Calculated properties

We ran rev-vdW-DF2 on r2SCAN+rVV10 geometries on one Ir atom on a free-standing h-BN sheet, one layer thick, with a 21.8° grain boundary built from 5-7 dislocation cores with N-N bonds (remark: the same calculation in r2SCAN+rVV10 missed its lab check) and found that its depth of the deepest binding site below the free-atom energy (positive if bound) is 2.62 eV and its ΔE_min (ref. adatom on pristine sheet) is -1.63 eV.
When one Al atom on free-standing pristine monolayer 1H-MoTe2 is calculated with RPBE on r2SCAN+rVV10 geometries (remark: the same calculation in r2SCAN+rVV10 missed its lab check), the depth of the deepest binding site below the free-atom energy (positive if bound) is 1.15 eV and the transition-state energy for penetration relative to the free atom is 0.60 eV.
When the substitutional-interstitial Ag-O pair (Ag on the Cu site) in Cu (copper) (space group Fm-3m, No. 225) (3.01 Å pair in a 108-site cell, 3 host atoms common to both first shells, O–Cu coordination number 6) is calculated with r2SCAN (remark: not checked against measurements), the E_b (positive if bound) is 0.132 eV.
We ran HSE06+rVV10 on r2SCAN+rVV10 geometries on a single Ti adatom on free-standing monolayer h-BN with one B monovacancy under 6% biaxial tensile strain (remark: the same calculation in r2SCAN+rVV10 missed its lab check) and found that its depth of the deepest binding site below the free-atom energy (positive if bound) is 12.10 eV and its transition-state energy for penetration relative to the free atom is -11.95 eV.